- Ag$_5$Au$_3$ (I-4m2, tetragonal): DFT-r2SCAN volume 17.4 Å³ per atom
- Ru$_2$Rh (C2/m, monoclinic): DFT-r2SCAN mean Bader basin volume (Ru) 13.4 Å³, mean Bader basin volume (Rh) 13.8 Å³
- Ca2Rh2In (C2/c): DFT-r2SCAN field gradient Vzz (Ca) 2.68 ×10²¹ V/m², field gradient's asymmetry (Ca) 0.72, quadrupole coupling size (Ca) 2.64 MHz, highest NQR line (Ca) 0.535 MHz, field gradient Vzz (Rh) -4.92 ×10²¹ V/m², field gradient's asymmetry (Rh) 0.27
- NiSbTe (Pmn2$_1$, orthorhombic): DFT-r2SCAN nearest neighbours (Ni–Sb) 2.58 Å, nearest neighbours (Ni–Te) 2.58 Å
- Mg2Au6ZnAl (P-1): DFT-r2SCAN mean Bader charge (Mg) 1.63 e, mean Bader charge (Au) -0.90 e, mean Bader charge (Zn) 0.33 e, mean Bader charge (Al) 1.83 e
- CoCmO$_3$ (R-3c, rhombohedral): r2SCAN+U electron density of states mass 2.3 m_e, effective density of conduction states at 300 K 8.8e+19 per cm³, distance to the next conduction band of its spin 0.00 eV, hole mass 4.5 m_e, hole density of states mass 11 m_e, effective density of valence states at 300 K 9.1e+20 per cm³
- YAl$_3$Ge$_3$ (R-3, rhombohedral): DFT-r2SCAN formation energy -0.35 eV per atom
- RaPb$_2$As$_2$ (R-3m, rhombohedral): r2SCAN+rVV10 formation energy -0.63 eV per atom